Calculated properties

LDA against the same mixture run on Li5AgO3 (C2/m), compare: mixture finished: energy in LDA above the mixture of its competing phases = 32 meV per atom
LDA against the same mixture run on Ge2SiO6 (#5), compare: mixture finished: energy in LDA above the mixture of its competing phases = 105 meV per atom
LDA against the same mixture run on SmPt2B2C (I4/mmm), compare: mixture finished: energy in LDA above the mixture of its competing phases = 24 meV per atom
LDA against the same mixture run on Hf2Al2Ba4O11 (#194), compare: mixture finished: energy in LDA above the mixture of its competing phases = 12 meV per atom
LDA against the same mixture run on TaWSi4 (P6222), compare: mixture finished: energy in LDA above the mixture of its competing phases = 33 meV per atom
LDA against the same mixture run on BaNa4O3 (#148), compare: mixture finished: energy in LDA above the mixture of its competing phases = 50 meV per atom
LDA against the same mixture run on GaTi2Zr (#63), compare: mixture finished: energy in LDA above the mixture of its competing phases = 17 meV per atom
LDA against the same mixture run on BaAu2 (P6/mmm), compare: mixture finished: energy in LDA above the mixture of its competing phases = -49 meV per atom
LDA against the same mixture run on ThRu3Si2 (P6/mmm), compare: mixture finished: energy in LDA above the mixture of its competing phases = 47 meV per atom
LDA against the same mixture run on ScAlO3 perovskite (Pnma), compare: mixture finished: energy in LDA above the mixture of its competing phases = 3 meV per atom
LDA against the same mixture run on orthorhombic Ni2Si, compare: mixture finished: energy in LDA above the mixture of its competing phases = -47 meV per atom
LDA against the same mixture run on Pd3Lu4 (#139), compare: mixture finished: energy in LDA above the mixture of its competing phases = 49 meV per atom